{"compound": "InGaZnO4", "space_group": "P2/m", "system": "Cr on Ga's site, Ga and Zn ordered in rows, charge +1, spin 1, about Cs symmetry, nucleus: In with 6 O at 2.14 to 2.23 Å, 3.61 Å from the atom with the most spin, mean of 2 alike", "method": "HSE06", "remark": "the isotropic part lacks core polarization", "isotropic ¹¹⁵In hyperfine coupling a [MHz]": 15.1, "axial ¹¹⁵In hyperfine coupling b (A∥ = a + 2b) [MHz]": 1.24}
{"compound": "bixbyite diindium trioxide", "space_group": "Ia-3", "system": "Ge-F pair (Ge_{In}–Fᵢ), charge +1, spin 1/2, on the In site with 6 O at a mean 2.18 Å, about C1 symmetry, nucleus: In with 1 F at 2.14 Å and 6 O at 2.14 to 2.29 Å, 2.29 Å from the atom with the most spin", "method": "PBEsol on HSE06 geometries", "remark": "a lower, rearranged state exists; the isotropic part lacks core polarization", "isotropic ¹¹⁵In hyperfine coupling a [MHz]": -37.0, "axial ¹¹⁵In hyperfine coupling b (A∥ = a + 2b) [MHz]": -0.92}